DFT results

CdMg4O5 (space group I-4m2), -0.8% biaxial strain in the (001) plane
functional: GGA-PBEsol
remark: doubtful
directionally averaged hole effective mass (harmonic mean): 1.426 m0

GeO8Si3 (space group Pmmm)
functional: GLLB-SC
directionally averaged hole effective mass (harmonic mean): 1.418 m0

Ge4SeSnTe4 (space group Cm), -1% biaxial strain in the (010) plane
functional: r2SCAN meta-GGA
directionally averaged hole effective mass (harmonic mean): 0.182 m0
total energy per atom referenced to zero strain: 1.413 meV/atom
average in-plane stress (tensile positive): -0.737 GPa

GeCSi2O8 (space group C2)
functional: GGA-PBE
directionally averaged hole effective mass (harmonic mean): 2.753 m0

BaF6Sn (space group R-3), +0.75% biaxial strain in the (0001) plane
functional: GGA-PBE
remark: doubtful
directionally averaged hole effective mass (harmonic mean): 4.635 m0

ZnSiO3 (space group Ibam)
functional: GGA-PBE
directionally averaged hole effective mass (harmonic mean): 1.619 m0

GaIn3Se4 (space group P3m1), +2% uniaxial strain along [11-20]
functional: PBE+D3(BJ)
remark: doubtful: the gap is so narrow that the bands may be inverted
directionally averaged hole effective mass (harmonic mean): 0.084 m0

BaHf2O6Sr (space group P4/mmm)
functional: mBJ
remark: doubtful
directionally averaged hole effective mass (harmonic mean): 1.496 m0

GeHfO4 (space group P63mc)
functional: r2SCAN+D3(BJ)
remark: doubtful
directionally averaged hole effective mass (harmonic mean): 2.957 m0

PbSn3O4 (space group Cm)
functional: rev-vdW-DF2
directionally averaged hole effective mass (harmonic mean): 1.107 m0

monoclinic ZrO2 (space group P21/c), +2% biaxial strain in the (001) plane
functional: GGA-PBEsol
remark: doubtful
directionally averaged hole effective mass (harmonic mean): 2.538 m0

CoF4Mn (space group Cmm2), -0.8% uniaxial strain along [010]
functional: GGA-PBE
remark: doubtful
directionally averaged hole effective mass (harmonic mean): 5.911 m0

HfO6Sn2Zr (space group Pmm2), on the lattice of Ge2ZrHfO6
functional: r2SCAN meta-GGA
remark: doubtful
directionally averaged hole effective mass (harmonic mean): 0.507 m0

GeO6Si2 (space group C2), -2% biaxial strain in the (001) plane
functional: vdW-DF2
remark: doubtful
directionally averaged hole effective mass (harmonic mean): 4.275 m0

In5N8Y3 (space group Cmm2), +2.4% biaxial strain in the (001) plane, other dimensions held
functional: GGA-PBE
remark: doubtful
directionally averaged hole effective mass (harmonic mean): 0.543 m0

Al3LaO6 (space group P3m1)
functional: GGA-PBEsol
remark: doubtful
directionally averaged hole effective mass (harmonic mean): 1.499 m0